First-principles data

When electrons in orthorhombic LiB6C (Amm2, no. 38) is calculated with HSE06 with spin–orbit coupling, the thermopower at 900 K for a doping level of 1e+18 cm⁻³ is -493 μV/K, the thermopower at 900 K for a doping level of 1e+19 cm⁻³ is -298 μV/K and the thermopower at 900 K for a doping level of 1e+20 cm⁻³ is -125 μV/K. We ran HSE06 with spin–orbit coupling on holes in rhombohedral SrCa6O(PO4)4 (R-3m, no. 166) (remark: The holes are so heavy that they may hop rather than move in bands, which the calculation assumes) and found that its thermopower at 900 K for a doping level of 1e+18 cm⁻³ is 816 μV/K, its thermopower at 900 K for a doping level of 1e+19 cm⁻³ is 618 μV/K, its thermopower at 900 K for a doping level of 1e+20 cm⁻³ is 419 μV/K and its thermopower at 900 K for a doping level of 1e+21 cm⁻³ is 214 μV/K. We ran HSE06 with spin–orbit coupling on electrons in monoclinic lanthanum dititanate (C2/m, no. 12) and found that its thermopower at 900 K for a doping level of 1e+18 cm⁻³ is -808 μV/K, its thermopower at 900 K for a doping level of 1e+19 cm⁻³ is -609 μV/K, its thermopower at 900 K for a doping level of 1e+20 cm⁻³ is -411 μV/K and its thermopower at 900 K for a doping level of 1e+21 cm⁻³ is -215 μV/K. When holes in cubic calcium indate (Fd-3m, no. 227) is calculated with r2SCAN with spin–orbit coupling, the thermopower at 900 K for a doping level of 1e+18 cm⁻³ is 889 μV/K, the thermopower at 900 K for a doping level of 1e+19 cm⁻³ is 691 μV/K, the thermopower at 900 K for a doping level of 1e+20 cm⁻³ is 492 μV/K and the thermopower at 900 K for a doping level of 1e+21 cm⁻³ is 293 μV/K. When holes in CaMg2Ga2N4 (Cm) is calculated with r2SCAN with spin–orbit coupling, the thermopower at 900 K for a doping level of 1e+18 cm⁻³ is 847 μV/K, the thermopower at 900 K for a doping level of 1e+19 cm⁻³ is 649 μV/K, the thermopower at 900 K for a doping level of 1e+20 cm⁻³ is 451 μV/K and the thermopower at 900 K for a doping level of 1e+21 cm⁻³ is 254 μV/K. When holes in tetragonal Ba5Au2O8 (I4/mmm, no. 139) is calculated with HSE06 with spin–orbit coupling, the thermopower at 900 K for a doping level of 1e+18 cm⁻³ is 780 μV/K, the thermopower at 900 K for a doping level of 1e+19 cm⁻³ is 581 μV/K, the thermopower at 900 K for a doping level of 1e+20 cm⁻³ is 384 μV/K and the thermopower at 900 K for a doping level of 1e+21 cm⁻³ is 195 μV/K. When electrons in Ca2Ge (Pnma) is calculated with r2SCAN with spin–orbit coupling (remark: The undoped crystal's own electrons and holes change the coefficient by 10 μV/K or more up to 10¹⁸ per cm³ at 600 K and up to 10¹⁹ at 900 K, and the second set's often at heavier doping and lower temperature too. Those values hang on the gap, and on giving electrons and holes the same relaxation time. r2SCAN usually makes a gap too narrow. HSE06 gives these bands a gap of 0.74 eV), the thermopower at 900 K for a doping level of 1e+18 cm⁻³ is -256 μV/K, the thermopower at 900 K for a doping level of 1e+19 cm⁻³ is -381 μV/K, the thermopower at 900 K for a doping level of 1e+20 cm⁻³ is -232 μV/K and the thermopower at 900 K for a doping level of 1e+21 cm⁻³ is -113 μV/K. When holes in orthorhombic TcP3 (Pnma, no. 62) is calculated with r2SCAN with spin–orbit coupling (remark: The undoped crystal's own electrons and holes change the coefficient by 10 μV/K or more up to 10¹⁹ per cm³ at 600 K and up to 10²⁰ at 900 K, and the second set's often at heavier doping and lower temperature too. Those values, of which some even have their sign reversed, hang on the gap, and on giving electrons and holes the same relaxation time. r2SCAN usually makes a gap too narrow. HSE06 gives these bands a gap of 0.90 eV), the thermopower at 900 K for a doping level of 1e+18 cm⁻³ is -45 μV/K, the thermopower at 900 K for a doping level of 1e+19 cm⁻³ is 31 μV/K, the thermopower at 900 K for a doping level of 1e+20 cm⁻³ is 275 μV/K and the thermopower at 900 K for a doping level of 1e+21 cm⁻³ is 156 μV/K. When holes in double perovskite Ca2InSbO6 is calculated with r2SCAN with spin–orbit coupling (remark: The holes are so heavy that they may hop rather than move in bands, which the calculation assumes), the thermopower at 900 K for a doping level of 1e+18 cm⁻³ is 862 μV/K, the thermopower at 900 K for a doping level of 1e+19 cm⁻³ is 663 μV/K, the thermopower at 900 K for a doping level of 1e+20 cm⁻³ is 465 μV/K and the thermopower at 900 K for a doping level of 1e+21 cm⁻³ is 268 μV/K. When electrons in monoclinic silicon ditelluride (P21/c, no. 14) is calculated with r2SCAN with spin–orbit coupling (remark: The undoped crystal's own electrons and holes change the coefficient by 10 μV/K or more up to 10¹⁸ per cm³ at 900 K, and the second set's often at heavier doping and lower temperature too. Those values hang on the gap, and on giving electrons and holes the same relaxation time. r2SCAN usually makes a gap too narrow. HSE06 gives these bands a gap of 1.17 eV), the thermopower at 900 K for a doping level of 1e+18 cm⁻³ is -444 μV/K, the thermopower at 900 K for a doping level of 1e+19 cm⁻³ is -411 μV/K, the thermopower at 900 K for a doping level of 1e+20 cm⁻³ is -224 μV/K and the thermopower at 900 K for a doping level of 1e+21 cm⁻³ is -81 μV/K. We ran r2SCAN with spin–orbit coupling on holes in TaO(PO4) (P4/n) and found that its thermopower at 900 K for a doping level of 1e+18 cm⁻³ is 853 μV/K, its thermopower at 900 K for a doping level of 1e+19 cm⁻³ is 654 μV/K, its thermopower at 900 K for a doping level of 1e+20 cm⁻³ is 456 μV/K and its thermopower at 900 K for a doping level of 1e+21 cm⁻³ is 259 μV/K. When holes in monoclinic Ca2Pd(PO4)2 (C2/m, no. 12) is calculated with HSE06 with spin–orbit coupling (remark: The holes are so heavy that they may hop rather than move in bands, which the calculation assumes), the thermopower at 900 K for a doping level of 1e+18 cm⁻³ is 817 μV/K, the thermopower at 900 K for a doping level of 1e+19 cm⁻³ is 619 μV/K, the thermopower at 900 K for a doping level of 1e+20 cm⁻³ is 420 μV/K and the thermopower at 900 K for a doping level of 1e+21 cm⁻³ is 218 μV/K. When holes in cubic sodium hexafluoroantimonate(V) (Fm-3m, no. 225) is calculated with r2SCAN with spin–orbit coupling (remark: The holes are so heavy that they may hop rather than move in bands, which the calculation assumes), the thermopower at 900 K for a doping level of 1e+18 cm⁻³ is 904 μV/K, the thermopower at 900 K for a doping level of 1e+19 cm⁻³ is 706 μV/K, the thermopower at 900 K for a doping level of 1e+20 cm⁻³ is 507 μV/K and the thermopower at 900 K for a doping level of 1e+21 cm⁻³ is 308 μV/K. We ran r2SCAN with spin–orbit coupling on electrons in monoclinic Al2Ge2O7 (P21/c, no. 14) and found that its thermopower at 900 K for a doping level of 1e+18 cm⁻³ is -519 μV/K, its thermopower at 900 K for a doping level of 1e+19 cm⁻³ is -323 μV/K and its thermopower at 900 K for a doping level of 1e+20 cm⁻³ is -144 μV/K. We ran r2SCAN with spin–orbit coupling on electrons in LaYO2 (R-3m) (remark: The undoped crystal's own electrons and holes change the coefficient by 10 μV/K or more up to 10²⁰ per cm³ at 300 K, up to 10²¹ at 600 K and up to 10²¹ at 900 K, and the second set's often at heavier doping and lower temperature too. Those values hang on the overlap, and on giving electrons and holes the same relaxation time. r2SCAN can close a real gap. HSE06 gives these bands no gap) and found that its thermopower at 900 K for a doping level of 1e+18 cm⁻³ is -16 μV/K, its thermopower at 900 K for a doping level of 1e+19 cm⁻³ is -16 μV/K, its thermopower at 900 K for a doping level of 1e+20 cm⁻³ is -23 μV/K and its thermopower at 900 K for a doping level of 1e+21 cm⁻³ is -62 μV/K. When electrons in rhombohedral Bi2Sn3Se6 (R-3m, no. 166) is calculated with HSE06 with spin–orbit coupling, the thermopower at 900 K for a doping level of 1e+18 cm⁻³ is 93 μV/K, the thermopower at 900 K for a doping level of 1e+19 cm⁻³ is 77 μV/K and the thermopower at 900 K for a doping level of 1e+20 cm⁻³ is -61 μV/K. We ran HSE06 with spin–orbit coupling on electrons in Cu2O (P21/m) and found that its thermopower at 900 K for a doping level of 1e+18 cm⁻³ is -197 μV/K, its thermopower at 900 K for a doping level of 1e+19 cm⁻³ is -218 μV/K and its thermopower at 900 K for a doping level of 1e+20 cm⁻³ is -89 μV/K. When holes in Na2SrMg(PO4)2 (C2/c) is calculated with HSE06 with spin–orbit coupling (remark: The holes are so heavy that they may hop rather than move in bands, which the calculation assumes), the thermopower at 900 K for a doping level of 1e+18 cm⁻³ is 865 μV/K, the thermopower at 900 K for a doping level of 1e+19 cm⁻³ is 667 μV/K, the thermopower at 900 K for a doping level of 1e+20 cm⁻³ is 469 μV/K and the thermopower at 900 K for a doping level of 1e+21 cm⁻³ is 272 μV/K. When holes in triclinic HgC12N6H8Br2 (P-1, no. 2) is calculated with r2SCAN with spin–orbit coupling (remark: The undoped crystal's own electrons and holes change the coefficient by 10 μV/K or more up to 10¹⁸ per cm³ at 900 K, and the second set's often at heavier doping and lower temperature too. Those values hang on the gap, and on giving electrons and holes the same relaxation time. r2SCAN usually makes a gap too narrow. HSE06 gives these bands a gap of 2.51 eV), the thermopower at 900 K for a doping level of 1e+18 cm⁻³ is 712 μV/K, the thermopower at 900 K for a doping level of 1e+19 cm⁻³ is 537 μV/K, the thermopower at 900 K for a doping level of 1e+20 cm⁻³ is 338 μV/K and the thermopower at 900 K for a doping level of 1e+21 cm⁻³ is 134 μV/K. We ran r2SCAN with spin–orbit coupling on holes in trigonal magnesium tantalate (P321, no. 150) and found that its thermopower at 900 K for a doping level of 1e+18 cm⁻³ is 863 μV/K, its thermopower at 900 K for a doping level of 1e+19 cm⁻³ is 664 μV/K, its thermopower at 900 K for a doping level of 1e+20 cm⁻³ is 466 μV/K and its thermopower at 900 K for a doping level of 1e+21 cm⁻³ is 266 μV/K. When electrons in cubic ordered GaSb0.125As0.875 (F-43m, no. 216) is calculated with HSE06 with spin–orbit coupling, the thermopower at 900 K for a doping level of 1e+18 cm⁻³ is -310 μV/K, the thermopower at 900 K for a doping level of 1e+19 cm⁻³ is -157 μV/K and the thermopower at 900 K for a doping level of 1e+20 cm⁻³ is -134 μV/K. We ran r2SCAN with spin–orbit coupling on electrons in NaZn(CO3)(OH) (Pc) and found that its thermopower at 900 K for a doping level of 1e+18 cm⁻³ is -554 μV/K, its thermopower at 900 K for a doping level of 1e+19 cm⁻³ is -358 μV/K and its thermopower at 900 K for a doping level of 1e+20 cm⁻³ is -173 μV/K. When electrons in marcasite-type FeSe2 (Pnnm) is calculated with r2SCAN with spin–orbit coupling (remark: The undoped crystal's own electrons and holes change the coefficient by 10 μV/K or more up to 10¹⁸ per cm³ at 600 K and up to 10¹⁹ at 900 K, and the second set's often at heavier doping and lower temperature too. Those values hang on the gap, and on giving electrons and holes the same relaxation time. r2SCAN usually makes a gap too narrow), the thermopower at 900 K for a doping level of 1e+18 cm⁻³ is -129 μV/K, the thermopower at 900 K for a doping level of 1e+19 cm⁻³ is -472 μV/K, the thermopower at 900 K for a doping level of 1e+20 cm⁻³ is -445 μV/K and the thermopower at 900 K for a doping level of 1e+21 cm⁻³ is -257 μV/K. We ran r2SCAN with spin–orbit coupling on electrons in tetragonal Tm2CdGe2 (P4/mbm, no. 127) (remark: The undoped crystal's own electrons and holes change the coefficient by 10 μV/K or more up to 10²¹ per cm³ at 300 K, up to 10²¹ at 600 K and up to 10²¹ at 900 K, and the second set's often at heavier doping and lower temperature too. Those values, of which some even have their sign reversed, hang on the overlap, and on giving electrons and holes the same relaxation time. r2SCAN can close a real gap. In the DFT code and without spin-orbit coupling, HSE06 gives these bands no gap) and found that its thermopower at 900 K for a doping level of 1e+18 cm⁻³ is 7 μV/K, its thermopower at 900 K for a doping level of 1e+19 cm⁻³ is 7 μV/K, its thermopower at 900 K for a doping level of 1e+20 cm⁻³ is 7 μV/K and its thermopower at 900 K for a doping level of 1e+21 cm⁻³ is 8 μV/K.